Computed values

Crystal & Space group & Case & Method & Remark & Result \\
\hline
Zr(PO4)F & C2/c & S on F's site & r2SCAN with HSE06 band edges & further charges may be stable & acceptor ionization energy (0/−) 2.79 eV; (0/−) thermodynamic transition level below the conduction band edge 3.34 eV \\
Ba2BiInS5 & No. 36 & substitutional Pb impurity at the Bi site & HSE06 & - & (+/0) thermodynamic transition level above the valence band edge 0.55 eV; donor ionization energy (+/0) 1.73 eV; acceptor ionization energy (0/−) 0.55 eV; (0/−) thermodynamic transition level below the conduction band edge 1.72 eV \\
ordered Mg0.25Hg0.25Cd0.5S & No. 121 & substitutional Li impurity at the Hg site & r2SCAN+rVV10 with HSE06 band edges & further charges may be stable & acceptor ionization energy (0/−) 0.30 eV; (0/−) thermodynamic transition level below the conduction band edge 1.92 eV \\
Cs2Sn(NH2)6 & No. 147 & Cs vacancy & r2SCAN+rVV10 with HSE06 band edges & further charges may be stable & acceptor ionization energy (0/−) 1.61 eV; (0/−) thermodynamic transition level below the conduction band edge 2.64 eV \\